{"compound": "Mg2ZnO3", "space_group": "I4/mmm", "system": "(001) surface, 19.0 Å film", "method": "r²SCAN", "ionization potential [eV]": 4.63}